| Crystal | Symmetry | Case | Method | n_BSE(589 nm) |
|---|---|---|---|---|
| PbGeIn2F10 | #5 | - | HSE06+BSE | 1.802 |
| okayamalite (Ca2B2SiO7) | - | -1% uniaxial strain along [100] | G0W0+BSE | 1.760 |